{"compound": "La₂FeCuC", "space_group": "P4/mmm", "method": "DFT (r2SCAN)", "ε2 at 0.5 eV excluding the intraband (Drude) term": 55, "ε2 at 0.75 eV excluding the intraband (Drude) term": 38, "ε2 at 1 eV excluding the intraband (Drude) term": 26, "ε2 at 1.25 eV excluding the intraband (Drude) term": 19, "ε2 at 1.5 eV excluding the intraband (Drude) term": 18, "ε2 at 2 eV excluding the intraband (Drude) term": 16}
{"compound": "Zr₃O", "space_group": "R3̄c", "method": "DFT (r2SCAN)", "ε2 at 0.5 eV excluding the intraband (Drude) term": 39, "ε2 at 0.75 eV excluding the intraband (Drude) term": 41, "ε2 at 1 eV excluding the intraband (Drude) term": 37, "ε2 at 1.25 eV excluding the intraband (Drude) term": 31, "ε2 at 1.5 eV excluding the intraband (Drude) term": 26, "ε2 at 2 eV excluding the intraband (Drude) term": 22}
{"compound": "TiNbMoPd", "space_group": "P4mm", "method": "DFT (r2SCAN)", "ε2 at 3 eV excluding the intraband (Drude) term": 17, "ε2 at 5 eV excluding the intraband (Drude) term": 14}
{"compound": "Y₄C₂SbS", "space_group": "P6̄m2", "method": "DFT (r2SCAN)", "ε2 at 3 eV excluding the intraband (Drude) term": 6.0, "ε2 at 5 eV excluding the intraband (Drude) term": 8.1}
{"compound": "Bi₂InS₄", "space_group": "Pbam", "method": "DFT (r2SCAN)", "ε2 at 0.5 eV excluding the intraband (Drude) term": 16, "ε2 at 0.75 eV excluding the intraband (Drude) term": 6.1, "ε2 at 1 eV excluding the intraband (Drude) term": 3.5, "ε2 at 1.25 eV excluding the intraband (Drude) term": 3.9, "ε2 at 1.5 eV excluding the intraband (Drude) term": 3.4, "ε2 at 2 eV excluding the intraband (Drude) term": 2.0}
{"compound": "A15 V₃Si", "method": "DFT (r2SCAN)", "ε2 at 3 eV excluding the intraband (Drude) term": 22, "ε2 at 5 eV excluding the intraband (Drude) term": 8.1}
{"compound": "TiPt2Zn3", "space_group": "C2/m", "method": "DFT (r2SCAN)", "ε2 at 0.5 eV excluding the intraband (Drude) term": 43, "ε2 at 0.75 eV excluding the intraband (Drude) term": 38, "ε2 at 1 eV excluding the intraband (Drude) term": 32, "ε2 at 1.25 eV excluding the intraband (Drude) term": 33, "ε2 at 1.5 eV excluding the intraband (Drude) term": 30, "ε2 at 2 eV excluding the intraband (Drude) term": 26}
{"compound": "Hf₃AuC", "space_group": "Pm3̄m", "method": "DFT (r2SCAN)", "ε2 at 0.5 eV excluding the intraband (Drude) term": 7.5, "ε2 at 0.75 eV excluding the intraband (Drude) term": 4.5, "ε2 at 1 eV excluding the intraband (Drude) term": 10, "ε2 at 1.25 eV excluding the intraband (Drude) term": 13, "ε2 at 1.5 eV excluding the intraband (Drude) term": 17, "ε2 at 2 eV excluding the intraband (Drude) term": 12}
{"compound": "ordered Sr₀.₂₅Ca₀.₇₅Si", "space_group": "Pmm2", "method": "DFT (r2SCAN)", "ε2 at 0.5 eV excluding the intraband (Drude) term": 8.1, "ε2 at 0.75 eV excluding the intraband (Drude) term": 7.4, "ε2 at 1 eV excluding the intraband (Drude) term": 9.5, "ε2 at 1.25 eV excluding the intraband (Drude) term": 8.3, "ε2 at 1.5 eV excluding the intraband (Drude) term": 5.9, "ε2 at 2 eV excluding the intraband (Drude) term": 8.0}
{"compound": "Sr₂Au₃ZnSb₄", "space_group": "P4̄m2", "method": "r2SCAN+rVV10", "ε2 at 3 eV excluding the intraband (Drude) term": 14, "ε2 at 5 eV excluding the intraband (Drude) term": 6.4}
{"compound": "Hf2FeRh", "space_group": "P4/mmm", "method": "DFT (r2SCAN)", "ε2 at 3 eV excluding the intraband (Drude) term": 16, "ε2 at 5 eV excluding the intraband (Drude) term": 12}
{"compound": "Ba₄Nb₄O₁₁", "space_group": "P4/mmm", "method": "DFT (r2SCAN)", "ε2 at 0.5 eV excluding the intraband (Drude) term": 16, "ε2 at 0.75 eV excluding the intraband (Drude) term": 33, "ε2 at 1 eV excluding the intraband (Drude) term": 17, "ε2 at 1.25 eV excluding the intraband (Drude) term": 6.9, "ε2 at 1.5 eV excluding the intraband (Drude) term": 3.0, "ε2 at 2 eV excluding the intraband (Drude) term": 1.3}
{"compound": "Ca₃Ir₄Ge₄", "space_group": "I4̄3m", "method": "DFT (r2SCAN)", "ε2 at 0.5 eV excluding the intraband (Drude) term": 90, "ε2 at 0.75 eV excluding the intraband (Drude) term": 30, "ε2 at 1 eV excluding the intraband (Drude) term": 13, "ε2 at 1.25 eV excluding the intraband (Drude) term": 23, "ε2 at 1.5 eV excluding the intraband (Drude) term": 17, "ε2 at 2 eV excluding the intraband (Drude) term": 10}
{"compound": "Sr₃Mg₂Cu₄", "space_group": "C2/m", "method": "DFT (r2SCAN)", "ε2 at 3 eV excluding the intraband (Drude) term": 3.9, "ε2 at 5 eV excluding the intraband (Drude) term": 2.7}
{"compound": "InSnSb", "space_group": "P3m1", "method": "r2SCAN+rVV10", "ε2 at 3 eV excluding the intraband (Drude) term": 7.9, "ε2 at 5 eV excluding the intraband (Drude) term": 3.9}
{"compound": "LuNiOsSi₂", "space_group": "I4̄m2", "method": "DFT (r2SCAN)", "ε2 at 0.5 eV excluding the intraband (Drude) term": 31, "ε2 at 0.75 eV excluding the intraband (Drude) term": 32, "ε2 at 1 eV excluding the intraband (Drude) term": 33, "ε2 at 1.25 eV excluding the intraband (Drude) term": 29, "ε2 at 1.5 eV excluding the intraband (Drude) term": 23, "ε2 at 2 eV excluding the intraband (Drude) term": 19}
{"compound": "ZrNi2ZnAl4", "space_group": "I4/mmm", "method": "DFT (r2SCAN)", "ε2 at 0.5 eV excluding the intraband (Drude) term": 44, "ε2 at 0.75 eV excluding the intraband (Drude) term": 40, "ε2 at 1 eV excluding the intraband (Drude) term": 24, "ε2 at 1.25 eV excluding the intraband (Drude) term": 20, "ε2 at 1.5 eV excluding the intraband (Drude) term": 16, "ε2 at 2 eV excluding the intraband (Drude) term": 15}
{"compound": "Ag5As", "space_group": "Cm", "method": "DFT (r2SCAN)", "ε2 at 0.5 eV excluding the intraband (Drude) term": 51, "ε2 at 0.75 eV excluding the intraband (Drude) term": 45, "ε2 at 1 eV excluding the intraband (Drude) term": 37, "ε2 at 1.25 eV excluding the intraband (Drude) term": 36, "ε2 at 1.5 eV excluding the intraband (Drude) term": 31, "ε2 at 2 eV excluding the intraband (Drude) term": 21}
{"compound": "LaPdSn2", "space_group": "P21/m", "method": "DFT (r2SCAN)", "ε2 at 0.5 eV excluding the intraband (Drude) term": 42, "ε2 at 0.75 eV excluding the intraband (Drude) term": 26, "ε2 at 1 eV excluding the intraband (Drude) term": 17, "ε2 at 1.25 eV excluding the intraband (Drude) term": 17, "ε2 at 1.5 eV excluding the intraband (Drude) term": 20, "ε2 at 2 eV excluding the intraband (Drude) term": 18}
{"compound": "La₂PdGa₁₀", "space_group": "I4/mmm", "method": "DFT (r2SCAN)", "ε2 at 3 eV excluding the intraband (Drude) term": 19, "ε2 at 5 eV excluding the intraband (Drude) term": 7.4}
{"compound": "Rh₅In₇", "space_group": "I4mm", "method": "DFT (r2SCAN)", "ε2 at 0.5 eV excluding the intraband (Drude) term": 101, "ε2 at 0.75 eV excluding the intraband (Drude) term": 58, "ε2 at 1 eV excluding the intraband (Drude) term": 36, "ε2 at 1.25 eV excluding the intraband (Drude) term": 28, "ε2 at 1.5 eV excluding the intraband (Drude) term": 24, "ε2 at 2 eV excluding the intraband (Drude) term": 17}
{"compound": "Cu₄Au₂Zn", "space_group": "I4/mmm", "method": "DFT (r2SCAN)", "ε2 at 0.5 eV excluding the intraband (Drude) term": 113, "ε2 at 0.75 eV excluding the intraband (Drude) term": 95, "ε2 at 1 eV excluding the intraband (Drude) term": 56, "ε2 at 1.25 eV excluding the intraband (Drude) term": 29, "ε2 at 1.5 eV excluding the intraband (Drude) term": 15, "ε2 at 2 eV excluding the intraband (Drude) term": 10}
{"compound": "Mg₂Zr₂Pd₃", "space_group": "R3m", "method": "DFT (r2SCAN)", "ε2 at 3 eV excluding the intraband (Drude) term": 11, "ε2 at 5 eV excluding the intraband (Drude) term": 7.9}
{"compound": "Ti₂CuZn", "space_group": "P4/mmm", "method": "DFT (r2SCAN)", "ε2 at 0.5 eV excluding the intraband (Drude) term": 56, "ε2 at 0.75 eV excluding the intraband (Drude) term": 30, "ε2 at 1 eV excluding the intraband (Drude) term": 29, "ε2 at 1.25 eV excluding the intraband (Drude) term": 26, "ε2 at 1.5 eV excluding the intraband (Drude) term": 24, "ε2 at 2 eV excluding the intraband (Drude) term": 19}
{"compound": "Ba3Au3P2", "space_group": "Cmcm", "method": "r2SCAN+rVV10", "ε2 at 3 eV excluding the intraband (Drude) term": 8.5, "ε2 at 5 eV excluding the intraband (Drude) term": 5.6}
{"compound": "YMg₅Ni", "space_group": "Cmcm", "method": "DFT (r2SCAN)", "ε2 at 0.5 eV excluding the intraband (Drude) term": 101, "ε2 at 0.75 eV excluding the intraband (Drude) term": 81, "ε2 at 1 eV excluding the intraband (Drude) term": 56, "ε2 at 1.25 eV excluding the intraband (Drude) term": 36, "ε2 at 1.5 eV excluding the intraband (Drude) term": 24, "ε2 at 2 eV excluding the intraband (Drude) term": 20}
{"compound": "Ca2In3Sn3", "space_group": "Pmmm", "method": "DFT (r2SCAN)", "ε2 at 3 eV excluding the intraband (Drude) term": 6.6, "ε2 at 5 eV excluding the intraband (Drude) term": 5.0}
{"compound": "V₂CoNi", "space_group": "P4/mmm", "method": "DFT (r2SCAN)", "ε2 at 3 eV excluding the intraband (Drude) term": 23, "ε2 at 5 eV excluding the intraband (Drude) term": 9.6}
{"compound": "Yb₄As₂O", "space_group": "I4/mmm", "method": "DFT (r2SCAN)", "ε2 at 0.5 eV excluding the intraband (Drude) term": 18, "ε2 at 0.75 eV excluding the intraband (Drude) term": 16, "ε2 at 1 eV excluding the intraband (Drude) term": 18, "ε2 at 1.25 eV excluding the intraband (Drude) term": 14, "ε2 at 1.5 eV excluding the intraband (Drude) term": 8.2, "ε2 at 2 eV excluding the intraband (Drude) term": 4.9}
{"compound": "ScPdAs", "space_group": "P6₃mc", "method": "DFT (r2SCAN)", "ε2 at 0.5 eV excluding the intraband (Drude) term": 24, "ε2 at 0.75 eV excluding the intraband (Drude) term": 14, "ε2 at 1 eV excluding the intraband (Drude) term": 14, "ε2 at 1.25 eV excluding the intraband (Drude) term": 13, "ε2 at 1.5 eV excluding the intraband (Drude) term": 13, "ε2 at 2 eV excluding the intraband (Drude) term": 17}
{"compound": "Ca₂PtSn₃", "space_group": "Fmmm", "method": "DFT (r2SCAN)", "ε2 at 3 eV excluding the intraband (Drude) term": 13, "ε2 at 5 eV excluding the intraband (Drude) term": 6.2}
{"compound": "Cu₆AgSn", "space_group": "P6̄m2", "method": "DFT (r2SCAN)", "ε2 at 3 eV excluding the intraband (Drude) term": 8.5, "ε2 at 5 eV excluding the intraband (Drude) term": 6.1}